{"formula": "InNiF6", "sg": "R-3", "case": "+3% uniaxial strain along [0001]", "xc": "N12", "calculated bandgap energy [eV]": 0.0}
{"formula": "Ti₂WC₂", "sg": "Cm", "xc": "HSE06", "calculated bandgap energy [eV]": 0.0}
{"formula": "HfVI₆", "sg": "C2/m", "case": "+0.75% equibiaxial strain in (0001)", "xc": "HSE06+D3(BJ)", "calculated bandgap energy [eV]": 2.4}
{"formula": "wurtzite BP", "case": "+1.6% [0001] uniaxial strain", "xc": "CAM-B3LYP", "calculated bandgap energy [eV]": 4.7, "experiment": "unstrained BP (phase not stated): band gap = 2.1 eV (approximate value)"}